Calculated properties

| compound | symmetry | functional | surface energy [J/m2] |
|---|---|---|---|
| Nb3Mo3AlSn(0001) slab | R3, #146 | r2SCAN+rVV10 | 2.81 |